DFT results

DFT-PBEsol predicts that a neutral Te vacancy (site 2 of 3) in Sc5SbTe5 (space group P-1) (33-atom cell) has a density of states within about 0.4 eV of the Fermi level of 0.473 states/eV per atom.
r2SCAN+rVV10 predicts that Sr2FeAlO6 (space group P4/mmm) (remark: doubtful) has a density of states within about 0.4 eV of the Fermi level of 0.274 states/eV per atom and a spin polarisation near the Fermi level of -34.33 %.
DFT-r2SCAN gives Co2PtAl3 (space group P2/m) a density of states within about 0.4 eV of the Fermi level of 0.422 states/eV per atom, a shear modulus (Hill average) of 106.0 GPa, a Young's modulus (Hill average) of 270.1 GPa, a Poisson's ratio (Hill average) of 0.274, a longitudinal speed of sound in a polycrystal of 6.220 km/s and a transverse speed of sound in a polycrystal of 3.468 km/s.
vdW-DF-cx gives a neutral Nb vacancy (V_Nb) in Nb₄TaSi₃ (space group C2/c) (calculated in a cell of 32 atoms) a density of states within about 0.4 eV of the Fermi level of 0.596 states/eV per atom.